DFT results

Within HSE06 on r²SCAN geometries, an O atom (neighbours Ga at 1.87 Å (which has 4 O), In at 2.04 Å (4 O), In at 2.20 Å (4 O); 2.53 Å from the defect) at an O vacancy (charge 0; the missing O was bonded to 3 In; nearest metals In at 1.8 Å, In at 2.0 Å, In at 2.0 Å, Ga at 3.2 Å and In at 3.6 Å) in amorphous In-Ga oxide (In:Ga = 1:1) (remark: such values missed their lab check; a learned potential made the glass) is found to have a quadrupole coupling C_Q of ¹⁷O of 6.12 MHz and a field-gradient asymmetry η of 0.14.

Ti_Hf point defect in suspended monolayer 1T-HfS2 was studied in r²SCAN+rVV10 + SOC (remark: such values missed their lab check), where its transition level above valence band (+2/0) equals -0.63 eV, its transition level below conduction band (+2/0) equals 2.19 eV, its transition level relative to the vacuum level (+2/0) equals -7.27 eV, its transition level above valence band (0/-1) equals 1.45 eV, its transition level below conduction band (0/-1) equals 0.11 eV and its transition level relative to the vacuum level (0/-1) equals -5.19 eV.

the reaction Ta(N(CH3)2)(NH)* → Ta(NH)* + N(CH3)2* on N-terminated ε-TaN(10-11) was studied in rev-vdW-DF2 (remark: this method missed its lab check), where its activation barrier from the adsorbed reactant equals 0.82 eV.

Within RPBE//r²SCAN+rVV10, an inhibitor layer of (diethylamino)trimethylsilane (bound by SiMe3(NEt2) → SiC7H18N* + ½ H2) on W (110), bare (in-plane cell area 1.48 nm²) (remark: r2SCAN+rVV10 missed its lab check on layers' densities and losses) is found to have a reaction energy per added molecule (from 0 to 0.7 per nm²) of 0.79 eV, a reaction energy per added molecule (from 0.7 to 1.3 per nm²) of 0.97 eV and a reaction energy per added molecule (from 1.3 to 2 per nm²) of 1.96 eV.

Within PBE0-D3(BJ)//ωB97X-D3(BJ), the process GeOI2(g) + e⁻ → GeOI⁺(g, rearranged) + I(g) + 2e⁻ (remark: not checked against measurements) is found to have a thermochemical threshold energy at 0 K of 10.34 eV.

Within PBE0-D3(BJ)//ωB97X-D3(BJ), the gas-phase reaction of RhCl(PF3)2 with H2O giving the oxidative-addition product RhH(OH)Cl(PF3)2 (remark: the same calculation in ωB97M-V missed its lab check on activation energies) is found to have an activation enthalpy at 298 K (from separated reactants, singlet path) of 65.0 kJ/mol.

The reaction SiH2Cl2(g) → SiH2Cl* + Cl* (dissociative adsorption) at the two atoms of one dimer (bare Si and bare Si) on H-terminated Si(001)-(2×1) apart from the reaction site, with one Ge atom in the nearest equivalent top-layer site not bonded to the reaction site (in-plane supercell area 2.36 nm²) was studied in HSE06-D3(BJ)//r²SCAN+rVV10 with a ωB97M-V cluster correction (remark: r2SCAN+rVV10 missed its lab check on barriers), where its activation barrier (from the adsorbed state) equals 0.10 eV, its transition-state energy (relative to the separated reactants) equals -0.43 eV, its reverse barrier equals 1.98 eV and its overall barrier (largest rise from any state to a later one) equals 0.10 eV.

Within harmonic transition-state theory on r²SCAN+rVV10//rev-vdW-DF2, the elementary step CH2CH* → CH2* + CH* on CoAl(110) with mixed Al/Co termination (remark: the same calculation in rev-vdW-DF2 missed its lab check on barriers; the slab's lower magnetic state isn't used) is found to have a log10 of the forward rate constant in s⁻¹ (200 °C) of 0.1, a log10 of the forward rate constant in s⁻¹ (300 °C) of 2.4, a log10 of the forward rate constant in s⁻¹ (400 °C) of 4.1 and a log10 of the backward rate constant in s⁻¹ (300 °C, per site at unit coverages) of 0.8.

Within scalar-relativistic PBE0, an isolated pair of neutral Ge and La atoms (lowest electronic state found, relative to the separate atoms) (remark: not checked against measurements) is found to have an interaction energy (0.7 Å apart) of 842.4 eV, an interaction energy (0.8 Å apart) of 506.5 eV, an interaction energy (0.9 Å apart) of 311.9 eV, an interaction energy (1 Å apart) of 200.7 eV, an interaction energy (1.1 Å apart) of 133.5 eV and an interaction energy (1.2 Å apart) of 89.93 eV.

An O atom (bonded to 1 Ga and 3 Zn; 3.89 Å from the defect) at interstitial H (charge -1; as H on metal; nearest metals Zn at 1.7 Å, In at 1.9 Å, Zn at 2.3 Å, Zn at 2.9 Å and Ga at 3.1 Å) in amorphous mixed oxide of indium, gallium and zinc in the atomic proportions 1:1:2 was studied in HSE06 on r²SCAN geometries (remark: such values missed their lab check; a learned potential made the glass; usually not the lowest form at this charge; includes a lasting rearrangement of the glass), where its quadrupole coupling C_Q of ¹⁷O equals -1.21 MHz.

Within HSE, a Ge atom (bonded to 3 Si at 2.38 to 2.40 Å and 1 Ge at 2.44 Å; 6.6 Å into the Si0.75Ge0.25 from the interface) in a stack of nitrided SiO2 on Si0.75Ge0.25(110) strained to Si (remark: one small model of the interface) is found to have an intrinsic-atomic-orbital (IAO) charge of Ge (ground state) of -0.06 e.

Within ωB97M-V//ωB97X-D3(BJ), the gas-phase protolysis MoOCl3 + HI → MoOCl2I + HCl (remark: this method missed its lab check on transition metals' reaction enthalpies) is found to have a reaction enthalpy at 298 K of -7.7 kJ/mol, a Gibbs energy of reaction at 100 °C and 1 bar of -5.6 kJ/mol, a Gibbs energy of reaction at 200 °C and 1 bar of -5.0 kJ/mol, a Gibbs energy of reaction at 300 °C and 1 bar of -4.4 kJ/mol and a Gibbs energy of reaction at 400 °C and 1 bar of -3.9 kJ/mol.

layered hexagonal (held flat) AlN with compensating vacancies on 4.17% of the cation sites and compensating vacancies on 4.17% of the N sites (Al46N46 periodic cell, no epitaxial constraint, relaxed lattice) was studied in r²SCAN+rVV10, where its volume per cation site equals 19.49 Å³ and its c/a ratio equals 1.255.

Within transition-state theory on HSE06-D3(BJ)//r²SCAN+rVV10, Mo(CO)6 adsorbed on a full inhibitor layer of butanoic acid (bound by nPrCOOH + OH* → C4H7O2* + H2O; 3.4 per nm²) on amorphous SiO2 with 4.1 OH/nm² (in-plane cell area 1.45 nm²) (remark: not checked against measurements; one patch of a glass that a learned potential made; the slab has a lower form; with estimated vibrations) is found to have a Arrhenius activation energy of molecular desorption (250 °C) of 0.47 eV, a log10 of the rate constant of molecular desorption in s⁻¹ (150 °C) of 10.8, a log10 of the rate constant of molecular desorption in s⁻¹ (250 °C) of 11.9 and a log10 of the rate constant of molecular desorption in s⁻¹ (350 °C) of 12.6.

WO2Cl2 (space group Pmc21) was studied in rev-vdW-DF2 (remark: not checked against measurements; has imaginary modes), where its formation energy (from solid W and O₂ gas and Cl₂ gas) equals -1.74 eV/atom.

Within HSE06 on r²SCAN geometries, an O atom (bonded to 2 In and 1 Ga; 3.45 Å from the defect) at an O vacancy holding two H (charge +2; as one H on metal and a hydroxyl; the missing O was bonded to 2 In, 1 Ga and 1 Zn; nearest metals Zn at 2.0 Å, Ga at 2.1 Å, In at 2.5 Å, In at 2.9 Å and Ga at 3.2 Å) in amorphous In-Ga-Zn oxide (In:Ga:Zn = 1:2:1) (remark: such values missed their lab check; a learned potential made the glass) is found to have a quadrupole coupling C_Q of ¹⁷O of 5.15 MHz.